InGaZnO4 [P2/m], Mg on Zn's site next to Si on Ga's site, Ga and Zn ordered in rows, charge +1, C1 symmetry by DFT-r2SCAN => average distance between the defect Si atom and 4 neighboring O atoms 1.660 Å, total spin magnetic moment 0 μ_B